First-principles data

compound & space group & case & method & remark & result & measured \\
\hline
CsInBr$_{3}$(10$\bar{1}$0) & R$\bar{3}$, No. 148 & 7.0 Å film & r²SCAN & - & ionization energy 5.23 eV & - \\
ZrSi$_{3}$O$_{8}$ & Cmmm, No. 65 & neutral V$_{\mathrm{Si}}$ (site 2 of 2), 24-atom cell & r²SCAN & - & calculated largest E$_{g}$ near the Fermi energy 3.895 eV; calculated energy of the lowest unoccupied state relative to the highest occupied state 0.000 eV & - \\
Ta$_{5}$TiFe$_{2}$ & P$\bar{4}$m2, No. 115 & - & HISS & - & calculated band gap 0.00 eV & - \\
Rh$_{3}$Cu & I4/mmm, No. 139 & - & HSE & - & electronic DOS in a window of about ±0.2 eV centered on the Fermi energy 0.883 states/eV per atom & - \\
Nb$_{3}$MoRu$_{2}$ & P4/mmm, No. 123 & neutral V$_{\mathrm{Ru}}$, 24-atom cell, from the pure elements & GGA-PBEsol & - & energy of formation 1.87 eV & - \\
NiAl2O4 & Fd-3m & Mo substituting for Ni, 1 in 4 & HSE & - & net spin magnetization integrated over the cell 6.011 μB; max. atomic spin moment m$_{s}$ 1.663 μB & - \\
ZrTiS2Se2 & Cm & - & r2SCAN+D3(BJ)-ATM & doubtful: it includes the strain energy of another functional's geometry & formation energy per atom -1.56 eV atom⁻¹ & - \\
W$_{4}$MoS$_{7}$Se$_{3}$ & Cm, No. 8 & - & HSE06+D3(BJ) & doubtful: the k-points may have missed a band edge, or a crossing of bands & calculated minimum direct band gap 2.283 eV & - \\
Ag5Cu3 & Pmm2 & In substituting for Ag (next to 7 Ag and 6 Cu), 1 in 20 & r²SCAN & - & substitution energy -0.25 eV & - \\
Hf$_{5}$CdSi$_{4}$ & P4/m, No. 83 & middle pair & DFT-LDA & - & electronic DOS in a window of about ±0.4 eV centered on the Fermi energy 0.430 states/eV per atom & - \\
ZrO$_{2}$(010) & C2/m, No. 12 & 16.3 Å film & r²SCAN & - & calculated band gap 4.27 eV & bulk ZrO2 (phase not stated): band gap = 5.6 eV \\
CeIrGe$_{3}$(100) & I4mm, No. 107 & 4.4 Å film & PBEsol+SOC & - & magnetic moment 0.04 μ_B/atom & - \\
LiMgPtSb(110) & F$\bar{4}$3m, No. 216 & 6.9 Å film & rMS-RPBEl & - & WF 2.33 eV & - \\
MgGa$_{2}$GeN$_{4}$ & Amm2, No. 38 & - & mTASK & - & median optical transition energy E$_{med}$ 9.013 eV & - \\
Pd$_{6}$Ge$_{2}$S(10$\bar{1}$0) & P$\bar{6}$2m, No. 189 & 12.0 Å film & r2SCAN+SOC & doubtful: it includes the strain energy of another functional's geometry & γ$_{surf}$ 1.34 J/m² & - \\
CsKAgSb & Ama2, No. 40 & neutral Ag$_{\mathrm{K}}$, 32-atom cell, from the pure elements & MS0 & doubtful: it includes the strain energy of another functional's geometry & energy of formation 1.55 eV & - \\
L12 Pt$_{3}$Ag & Pm$\bar{3}$m, No. 221 & Fe$_{\mathrm{Ag}}$, 1 in 8 & AM05 & - & electronic DOS in a window of about ±0.4 eV centered on the Fermi energy 0.915 states/eV per atom; spin polarization around the Fermi energy -5.89 %; net spin magnetization integrated over the cell 4.059 μB; max. atomic spin moment m$_{s}$ 3.226 μB & - \\
Hf$_{4}$BiAsP$_{2}$(11$\bar{2}$0) & P$\bar{6}$m2, No. 187 & 9.3 Å film & HSE & - & electronic DOS in a window of about ±0.2 eV centered on the Fermi energy 0.257 states/eV per atom & - \\
delta′-SrSiO3 & P21/c & Se substituting for O (site 3 of 6), 1 in 24 & HSE & - & lattice constant a 7.643 angstrom; unit-cell parameter b 6.043 angstrom; unit-cell edge length c 13.90 angstrom; average distance from the impurity site to the 2 nearest atoms 2.308 angstrom; volumetric strain based on volume per atom 6.339 % & - \\
Ca$_{3}$Ga$_{4}$Si$_{2}$ & C2/m, No. 12 & - & GGA-PBEsol & - & mean atomic volume 21.3 Å³ per atom & - \\
Cu$_{3}$VS$_{3}$Se & R3m, No. 160 & As$_{\mathrm{S}}$, 1 in 12 & GGA-PBEsol & - & calculated largest E$_{g}$ near the Fermi energy 0.783 eV; calculated energy of the lowest unoccupied state relative to the highest occupied state 0.000 eV & - \\
L12 YbTl$_{3}$(111) & - & 8.2 Å film & r²SCAN & - & electronic DOS in a window of about ±0.2 eV centered on the Fermi energy 0.660 states/eV per atom & - \\
Ga(110) & Cmcm, No. 63 & 13.1 Å film & SOGGA & - & electronic DOS in a window of about ±0.4 eV centered on the Fermi energy 0.365 states/eV per atom & - \\
Sn$_{2}$NiF$_{6}$ & - & Pt$_{\mathrm{Ni}}$ in a sheet, 1 in 4 & r²SCAN & - & max. atomic spin moment m$_{s}$ 1.755 μB & - \\